Simulation summary

Ca2Pt2Si in C2/c was studied in DFT (r2SCAN), where its interband ε2 at 0.5 eV equals 32, its interband ε2 at 0.75 eV equals 25, its interband ε2 at 1 eV equals 17, its interband ε2 at 1.25 eV equals 15, its interband ε2 at 1.5 eV equals 13 and its interband ε2 at 2 eV equals 13.